Simulation summary

- Hf4SeS in P-6m2, Zr substituting for Hf (3-fold site), 1 in 16: MS1 substitution energy -0.13 eV
- Y3Sb2S in #164, (10-10) face, 10.8 Å film: DFT (PBEsol) work function 3.50 eV
- Sc5Ir4Ga in P4/mmm: PET-OMAD-S (machine-learned potential) formation energy -0.94 eV/atom
- Co-In compound CoIn2 in #70, (100) face, 3.9 Å film: DFT (PBEsol) surface energy 1.11 J/m2